Computed values

compound & symmetry & system & functional & remark & result \\
\hline
aqueous wet-etch step in which H$_{3}$PO$_{4}$ breaks the Si-Cl bond of Si(SiH$_{3}$)$_{3}$-Cl (a cluster model for silicon previously etched with a halogen) & - & associative pathway, 3 additional explicit waters, etchant concentration 1 mol/L & ωB97M-V/C-PCM//B3LYP-D4 & this method missed its lab check & reactant-complex free energy at 25 °C, referenced to the free reactants 23.5 kJ mol⁻¹; activation free energy from the separated reactants to the first transition state (Si–O bond formation) at 25 °C 24.5 kJ mol⁻¹; G(adduct intermediate) − G(separated reactants) at 25 °C 11.9 kJ mol⁻¹; G$_{rel}$ of the product complex (25 °C, reference: infinitely separated reactants) 24.1 kJ mol⁻¹ \\
AlHI$_{2}$ on Cu(111) & - & - & rev-vdW-DF2 & this method missed its lab check on binding energies & adsorption Gibbs free energy ΔG$_{ads}$(T, p) at T = 200 °C and p = 10 Pa, harmonic approximation -0.93 eV; adsorption Gibbs free energy ΔG$_{ads}$(T, p) at T = 300 °C and p = 10 Pa, harmonic approximation -0.67 eV; adsorption Gibbs free energy ΔG$_{ads}$(T, p) at T = 400 °C and p = 10 Pa, harmonic approximation -0.42 eV \\
cobalt & P6$_{3}$/mmc & randomly distributed Si_Co substitutional defects, concentration of 3.1 per 100 lattice sites, magnetic moments initialized parallel, no lattice vibrations, isotropic average, spin-up and spin-down channels conducting in parallel & r²SCAN + Kubo-Greenwood on PBEsol geometries & not checked against measurements; spin mixing could raise it; functionals differ widely on it; this functional tends to overestimate metals' moments & residual resistivity ρ$_{0}$ 16.2 micro-ohm cm; specific residual resistivity of the defects ρ$_{0}$/c 5.2 μΩ cm per % of sites \\
titanium nitride & Fm$\bar{3}$m & freestanding 2.99-nm-thick (110)-oriented thin film, conduction along [001] at 300 K, 20 atomic planes thick & RPBE on rescaled r²SCAN geometries & not checked against measurements & ballistic conductance per unit width 38.6 G₀/nm; specific ballistic conductance G$_{b}$/A 0.989 ×10¹⁵ S/m²; per-area ballistic conductance ratio (G/A)/(G/A)_bulk 0.900; conductivity relative to bulk at the same constant relaxation time 0.799 \\
two-dimensional SnTe monolayer with the SnS-type lattice & - & with -2% biaxial strain applied, after relaxing an initially polar structure & r²SCAN & not checked against measurements & VB edge position relative to E$_{vac}$ on the upper side -3.964 eV; E$_{CBM}$ w.r.t. the vacuum above the top surface -3.311 eV \\
H interstitial in an amorphous In-Zn mixed oxide (In:Zn = 1:5 by moles of metal) & - & E$_{F}$ = E$_{CBM}$, μ = ½E(H$_{2}$) & HISS & a learned potential made the glass; not checked against measurements; some of its traps are shallow in r2SCAN, and may ionise in a larger cell & formation energy standard deviation among defect sites, charge -1 0.40 eV \\
Ti2InC & P63/mmc & - & r²SCAN + Boltzmann transport & this method missed its lab check & ρ$_{ph}$ along the a axis at 673 K 23.0 micro-ohm cm; electron-phonon resistivity at 673 K along [001] 111 micro-ohm cm; orientationally averaged phonon-limited resistivity at 673 K 31.3 micro-ohm cm \\
hydroxylated cubic bixbyite In$_{2}$O$_{3}$(111) at a bridging OH coverage of 3.4 per nm² & - & band of the Hf-O stretch of O bonded to Hf and three In (mixed with the skeletal bend at In bonded to six O; one mode per cell) at the reacting site after the step O-H* + HfCl4 → O-HfCl3* + HCl, cell area 1.8 nm² & GGA-PBEsol & the product may have lower forms & avg. bond length (stretching bonds) 1.944 Å \\
the gas-phase addition WO2Cl2 + CH4 → W(CH3O)(OH)Cl2 & - & - & ωB97X-D3(BJ) & - & net atomic charge of W in the product from Hirshfeld population analysis 0.61 e; net atomic charge of C in the product from Hirshfeld population analysis -0.02 e \\
freestanding HfO$_{2}$ membrane with (100) faces and 6 cation layers, derived from the centrosymmetric Pbcn polymorph & - & indices based on a 4.9 × 5.7 × 5.2 Å unit cell, -3% in-plane biaxial strain, no adsorbates & one-shot HSE06 on r²SCAN+rVV10 orbitals and geometries & not checked against measurements & E$_{rel}$ of the parent bulk at equal strain (ref. unstrained bulk m-phase, P21/c) 114.5 meV per cation \\
W at the Σ3 (110) twist grain boundary in bcc Mo & - & substituting for Mo, 4.75 solute atoms per nm² & r²SCAN + Landauer transport & this method missed its lab check on pure metals' clean boundaries; the solute hardly binds there; the solute's site lies off the boundary plane; may not be converged & solute contribution to the specific grain boundary resistance 0.015 fΩ m²; ASR (area-specific resistance) 0.775 fΩ m²; mean electron reflectivity 47.3 %; Landauer conductance per unit cross-sectional area 0.6100 ×10¹⁵ S/m² \\
Al(CH3CH(CH2)CH3)2(ad) + RhCl(PF3)2(ad) → Al(CH3CH(CH2)CH3)2Cl(ad) + Rh(PF3)2(ad) on RhAl(110) (Al/Rh-terminated) & - & - & harmonic transition-state theory on r²SCAN+rVV10//rev-vdW-DF2 & the same calculation in rev-vdW-DF2 missed its lab check on barriers; an adsorbate has partly split; no saddle, as the path falls straight to the products & base-10 logarithm of the per-site reverse rate constant in s⁻¹ at 300 °C and unit coverages 3.9 \\
Mo(PF3)6 adsorbed on Si-terminated tetragonal MoSi2(112) & - & - & detailed balance with unit sticking on optB88-vdW//rev-vdW-DF2 & the same calculation in rev-vdW-DF2 missed its lab check on binding energies & log10(k$_{des}$/s⁻¹) at 200 °C 11.2; log10(k$_{des}$/s⁻¹) at 300 °C 12.3; log10(k$_{des}$/s⁻¹) at 400 °C 13.1 \\
germanium-I & - & vanadium interstitial, at the energy minimum of the migration path & GGA-PBEsol & the same calculation in r2SCAN missed its lab check & relaxation volume of the defect with charge +2, electron chemical potential at the VBM 11.9 Å3; V$_{rel}$ (q = +2, E$_{F}$ = CBM) 26.0 Å3 \\
α-cristobalite SiO2(101) with 4.9 single silanols per nm² & - & ordered monolayer of the silanetriol C12H28O3Si (O-H* + R-Si(OH)3 → O-Si(OH)2R* + H2O, R = dodecyl), 2.45 molecules per nm², 1 per cell & rev-vdW-DF2 & this kind of calculation missed its lab check; such tilts were far too large; the silanes aren't cross-linked & chain tilt angle from the surface normal 63 deg \\
aqueous oxidation of the Si-H bond of Si(OSiH3)(SiH3)(OH)-H (a cluster model of silicon with oxygen) by HO2⁻ & - & 3 additional explicit water molecules, 1 M etchant, stepwise oxidation & B3LYP-D4/C-PCM & this method missed its lab check & ΔG at 25 °C from the lower to the upper of the two points defining the ωB97M-V barrier 55.6 kJ mol⁻¹ \\
β-silicon nitride & - & C-O pair (C$_{\mathrm{N}}$–O$_{\mathrm{i}}$), Cs geometry, charge q = 0 & r²SCAN & - & oxygen–carbon bond distance in the defect center 1.378 Å; net integrated spin magnetization 1 μ_B \\
[1$\bar{2}$10]-tilt (20$\bar{2}$7) symmetric grain boundary in hexagonal close-packed ruthenium & - & - & RPBE & the same calculation in r2SCAN missed its lab check; a lower structure may exist & γ$_{GB}$ 1.499 J/m^2 \\
gas-phase dissociative electron attachment e⁻ + SiMe3(OtBu) → SiMe3 + OtBu⁻ & - & - & PBE0-D3(BJ)//ωB97X-D3(BJ) & not checked against measurements & thermodynamic threshold energy at 0 K 3.11 eV \\
CH$_{2}$* on Al-terminated RuAl(100) precovered by CH$_{3}$* at 5.6 nm⁻² & - & surface cell area 1.07 nm² & rev-vdW-DF2 & this method missed its lab check on clean surfaces & ΔE$_{form}$ (ref. CH$_{4}$(g) and H$_{2}$(g)) 1.43 eV; ΔΔE_ads vs. clean surface (positive = weaker binding) 0.35 eV \\
NbReSi & P$\bar{6}$2m & r2SCAN-optimized geometry & PBEsol + Boltzmann transport with a constant relaxation time & the same calculation in r2SCAN missed its lab check on Hall coefficients for a constant mean free path; so anisotropic that a polycrystal's value can lie far from the mean & ordinary Hall effect (OHE) coefficient in a weak a-axis magnetic field at 295 K (negative for electrons) -1.42 ×10⁻¹⁰ m³/C; low-field ordinary R$_{H}$ (295 K, H ∥ c) 0.369 ×10⁻¹⁰ m³/C; direction-averaged ordinary low-field Hall coefficient R$_{H}$ at 295 K (negative for electrons) -0.826 ×10⁻¹⁰ m³/C \\
the gas-phase ion-pair formation e⁻ + CoI3 → CoI2⁺ + I⁻ + e⁻ & - & - & B2GP-PLYP-D3(BJ)//ωB97X-D3(BJ) & not checked against measurements; a ground state's spin is unsure & thermodynamic threshold energy at 0 K 7.14 eV \\
wurtzite Al0.75Sc0.25N with Hf on 8.33% of the cation sites and C on 8.33% of the anion sites & - & stress-free, one quasi-random Al32Sc12Hf4C4N44 cell, uniform polarization reversal through the layered hexagonal structure & r²SCAN+rVV10 & - & mean anion–cation relative displacement 0.967 Å; effective anion charge averaged over the switching path -3.08 e \\
parallel WSe$_{2}$ bilayer whose stacking order changes from AbA BcB to AbA CaC as one layer slides over the other & - & biaxial strain of -1%, stacking sequence read from the bottom up, capital letters denote anions & optB86b-vdW & not checked against measurements; sensitive to the choice of valence shells & shear domain wall energy (Frenkel-Kontorova model) 0.951 eV/nm; line energy of a tensile domain wall in the Frenkel-Kontorova model 1.485 eV/nm; Frenkel–Kontorova width of a tensile-type domain wall 6.79 nm \\
H at an interstitial site in low-density amorphous InGaZnO$_{4}$, ρ = 5.53 g cm⁻³ & - & realization no. 8 of the 168-atom cell, electron chemical potential at the CBM, atomic reference ½H$_{2}$ & HISS & a learned potential made the glass; the activation energy is too high, to judge by measurements & E$_{f}$ + E$_{m}$ (lowest formation energy, long-range migration barrier), q = +1 0.94 eV \\
the gas-phase reaction TaF5 + H2O → TaF4(OH) + HF & - & - & ωB97M(2)//PBE0-D3(BJ) & not checked against measurements & ΔH$_{rxn}$ at 298 K 23.7 kJ mol⁻¹ \\
amorphous In-Zn oxide (In:Zn = 5:1) & - & O atom (bonded to 3 In and 1 Zn; 3.25 Å from the defect) at an O vacancy (charge +2; the missing O was bonded to 4 In and 1 Zn; nearest metals Zn at 2.2 Å, In at 2.5 Å, In at 2.6 Å, In at 2.7 Å and In at 2.8 Å) & HSE06 on r²SCAN geometries & such values missed their lab check; a learned potential made the glass & ¹⁷O quadrupolar coupling constant C_Q -1.80 MHz \\
Pt & Fm-3m & free-standing 0.68 nm thick (111) film, 3 atomic layers, 300 K, current along [10-1], by projection on atomic spheres & GGA-PBEsol & - & fraction of the ballistic conductance carried by layer 1 from the top 31.5 %; fraction of the ballistic conductance carried by layer 2 from the top 37.1 % \\
Si(111) surface with each topmost Si atom bonded to one H atom & - & etch step (*Si)3Si• + ClF3(g) → (*Si)3SiF + ClF2(g) (the dangling bond taking F from ClF3), 1.15 nm² surface cell & r²SCAN+rVV10 & other bonds change too & ΔZPE of reaction (isolated reactants to isolated products) -0.03 eV \\
reaction 2 Ru(dmbd)(CO)3(g) + 3 SiH2I2(g) → Ru2Si3(s) + 6 C2H2(g) + 6 CO(g) + 7 H2(g) + 3 I2(g) & - & dmbd: 2,3-dimethylbutadiene & RPBE//rev-vdW-DF2 & this method missed its lab check, putting depositions too far uphill & ΔE$_{el}$ for the reaction 20.05 eV; Δ$_{r}$G at 200 °C, p$_{i}$ = 1 bar for every gas 7.11 eV; Δ$_{r}$G at 300 °C, p$_{i}$ = 1 bar for every gas 4.80 eV; Δ$_{r}$G at 400 °C, p$_{i}$ = 1 bar for every gas 2.49 eV \\
wurtzite AlN with 33.3% Y on the cation sublattice & - & (0001) film, 0% biaxial strain, one Al$_{32}$Y$_{16}$N$_{48}$ SQS, single-domain & LDA & not checked against measurements & elastic constant C$_{11}$ 255 GPa; elastic constant C$_{12}$ 139 GPa; elastic constant C$_{13}$ 127 GPa; elastic constant C$_{33}$ 218 GPa; elastic constant C$_{44}$ 75 GPa \\
Y-doped polar orthorhombic HfO$_{2}$ (Pca2₁) with Y on 6.25% of cation sites and charge-compensating vacancies on 1.56% of O sites & - & (001) film, ε$_{xx}$ = ε$_{yy}$ = -2%, single SQS cell (Hf$_{30}$Y$_{2}$O$_{63}$) & r²SCAN & not checked against measurements & lattice constant a 5.156 Å; lattice parameter b 4.945 Å; lattice constant c 5.155 Å \\